Computed values

- TaSi2 in No. 153, tin replacing tantalum (SnTa), 1 in 9: DFT-LDA density of states within about 0.4 eV of the Fermi energy 0.322 states/eV per atom
- Ru7Ge2Si5 in No. 123: HSE density of states within about 0.4 eV of the Fermi energy 0.099 states/eV per atom
- 2H-NbS2 in P63/mmc, Se substituting for S, 1 in 16: r²SCAN+D3(BJ) (remark: doubtful: the cells may differ in a second way, such as a distortion that only some of them made, so their differences needn't come from the stated change) density of states within about 0.4 eV of the Fermi energy 0.615 states/eV per atom
- MgSc2Sn in No. 123, neutral scandium-on-tin antisite defect (ScSn), 32-atom cell: GGA-PBEsol density of states within about 0.4 eV of the Fermi energy 1.040 states/eV per atom
- SnSb3 in No. 25, neutral hydrogen interstitial defect (H_i), 32-atom cell: r²SCAN+SOC density of states within about 0.4 eV of the Fermi energy 0.376 states/eV per atom
- MnCo2Sn in Fm-3m, Cd substituting for Sn, 25% Cd: TASK density of states within about 0.4 eV of the Fermi energy 0.694 states/eV per atom, spin polarization ratio near the Fermi energy -41.97 %, total spin magnetic moment of the cell 22.81 μB, max. atomic spin moment ms 3.660 μB
- Ag3Pd3InSb in No. 44: r²SCAN+SOC density of states within about 0.4 eV of the Fermi energy 0.368 states/eV per atom
- Ba2SrAg in No. 62: DFT-LDA density of states within about 0.4 eV of the Fermi energy 1.209 states/eV per atom
- LaRh2CoGa4 in No. 166, neutral rhodium-site vacancy (VRh), 32-atom cell: N12 density of states within about 0.4 eV of the Fermi energy 0.538 states/eV per atom
- Nb10Si7 in No. 162, zinc replacing silicon (ZnSi) (6-fold site), 1 in 14: r²SCAN+SOC density of states within about 0.4 eV of the Fermi energy 0.468 states/eV per atom
- Zr6RuTe2 in No. 157, bromine replacing tellurium (BrTe), 1 in 6: GGA-PBEsol density of states within about 0.4 eV of the Fermi energy 0.814 states/eV per atom
- La2Pt3InGe4 in No. 115, neutral germanium-site vacancy (VGe) (site 3 of 3), 30-atom cell: HSE density of states within about 0.4 eV of the Fermi energy 0.320 states/eV per atom